When monoclinic Sr3Ag4Si2 [C2/m] is calculated with r2SCAN, the formation energy per atom is -0.3 eV per atom.
We ran r2SCAN on Sc4Ga3Si [Pmm2] and found that its formation energy per atom is -0.7 eV per atom.
When tetragonal Ti2AgIn3 [P4/mmm] is calculated with r2SCAN, the formation energy per atom is -0.2 eV per atom.
We ran r2SCAN on ScSn [Pnma] and found that its formation energy per atom is -0.6 eV per atom.
We ran r2SCAN on monoclinic HfTi4N [C2/c] and found that its formation energy per atom is -0.7 eV per atom.
When tetragonal HfCo4Si2 [P4_2/mnm] is calculated with r2SCAN, the formation energy per atom is -0.5 eV per atom.
We ran r2SCAN on orthorhombic Sc2MoC3 [Pbam] and found that its formation energy per atom is -0.5 eV per atom.
When monoclinic C10H12F4I2N2O2 [P2_1/c] is calculated with r2SCAN+rVV10, the formation energy per atom is -0.4 eV per atom.
When Sr3Zn4 [Cmcm] is calculated with r2SCAN, the formation energy per atom is -0.2 eV per atom.
When cubic Tb10Mn13C18 [I-43m] is calculated with r2SCAN, the formation energy per atom is -0.4 eV per atom.
We ran r2SCAN on tetragonal Au7InAl2 [I4/mmm] and found that its formation energy per atom is -0.2 eV per atom.
When rhombohedral Sc2NiOs3 [R-3m] is calculated with r2SCAN, the formation energy per atom is -0.4 eV per atom.